{"formula": "PbCuK2N6O12", "sg": "Fmmm, orthorhombic", "case": "neutral missing O atom (v_O), 44 atoms/cell", "xc": "PBEsol", "average nearest-neighbor outward relaxation at the defect site [angstrom]": -0.040, "maximum host-atom displacement [angstrom]": 0.274}
{"formula": "BiInTe2", "sg": "R-3m, rhombohedral", "case": "(11-20)-oriented surface, 4.5 Å thick", "xc": "HSE06", "calculated electronic band gap [eV]": 1.01}
{"formula": "Rh3Ca2P", "sg": "R-3m, rhombohedral", "case": "neutral Ca-on-Rh antisite (Ca_Rh), 24 atoms per supercell, pure elements as reference", "xc": "r2SCAN", "defect formation energy [eV]": 2.13}
{"formula": "Fe5Si3", "sg": "P63/mcm, hexagonal", "case": "Fe-site Ir (Ir_Fe) (8-fold site), sublattice concentration 1/20", "xc": "r2SCAN", "remark": "doubtful: the cells may differ in a second way, such as a distortion that only some of them made, so their differences needn't come from the stated change", "mean density of states in a window of roughly ±0.4 eV centred on EF [states/eV per atom]": 0.661, "DOS spin polarization near EF [%]": -59.52, "total spin magnetic moment of the cell [Bohr magnetons]": 36.06, "maximum local spin moment [Bohr magnetons]": 2.340}
{"formula": "Ti2Co3Ni4Al5", "sg": "P4mm", "case": "Ir substituting for Co (site 2 of 3), 16.7% Ir", "xc": "HSE12s", "mean density of states in a window of roughly ±0.4 eV centred on EF [states/eV per atom]": 0.358}
{"formula": "HfZnMgO4", "sg": "Imma, orthorhombic", "case": "neutral Zn-on-Hf antisite (Zn_Hf), 28 atoms/cell", "xc": "optB88-vdW", "calculated largest Eg near the Fermi energy [eV]": 3.039, "calculated E_gap (HOMO-LUMO) [eV]": 0.000}
{"formula": "Ti2NbSi2C5", "sg": "P3m1, trigonal", "xc": "HSE06", "mean density of states in a window of roughly ±0.4 eV centred on EF [states/eV per atom]": 0.259}
{"formula": "Ga2NiRhSr", "sg": "I-4m2, tetragonal", "xc": "PBEsol", "bulk elastic modulus [GPa]": 80}
{"formula": "AuIn2", "sg": "Fm-3m", "xc": "r²SCAN+rVV10", "mean density of states in a window of roughly ±0.4 eV centred on EF [states/eV per atom]": 0.297}
{"formula": "LaBa5O6", "sg": "C2/m, monoclinic", "case": "neutral missing Ba atom (v_Ba) (site 1 of 3), 36 atoms per supercell, pure elements as reference", "xc": "HSE06", "remark": "doubtful: it includes the strain energy of another functional's geometry", "defect formation energy [eV]": 0.31}
{"formula": "Ni6TiSi3Ge", "sg": "Amm2", "xc": "vdW-DF-C09", "remark": "doubtful: it includes the strain energy of another functional's geometry", "E_f [eV atom⁻¹]": -0.55}
{"formula": "TiNbSi4", "sg": "C2/m", "case": "(100) surface, 6.8 Å film", "xc": "HSE12s", "remark": "doubtful: it includes the strain energy of another functional's geometry", "specific surface energy [J/m²]": 1.70}
{"formula": "NbNaKOF5", "sg": "P4/nmm, tetragonal", "case": "neutral missing Na atom (v_Na), 36 atoms/cell", "xc": "PBEsol", "total spin magnetic moment of the cell [Bohr magnetons]": 1, "maximum local spin moment [Bohr magnetons]": 0.243}
{"formula": "Al4Cu2Ir2Ru", "sg": "C2, monoclinic", "case": "Ru-site Co (Co_Ru), sublattice concentration 1/4", "xc": "PBEsol", "mean density of states in a window of roughly ±0.4 eV centred on EF [states/eV per atom]": 0.672, "DOS spin polarization near EF [%]": -1.36, "total spin magnetic moment of the cell [Bohr magnetons]": 0.621, "maximum local spin moment [Bohr magnetons]": 0.305}
{"formula": "YSc4AlN6", "sg": "C2/m", "case": "neutral Sc vacancy (site 2 of 2), 36-atom cell", "xc": "BEEF-vdW", "maximum local spin moment [Bohr magnetons]": 0.147}
{"formula": "CsHSe", "sg": "R3m, rhombohedral", "case": "(11-20)-oriented surface, 11.2 Å thick", "xc": "sX-LDA", "remark": "doubtful: it includes the strain energy of another functional's geometry", "specific surface energy [J/m²]": 0.20}